Ta$_4$W$_3$Ir [Pmmm], Nb-for-Ta substitution (NbTa) (next to 2 Ir and 6 W), 1 in 16; GGA-PBEsol; ΔE$_{sub}$: 0.16 eV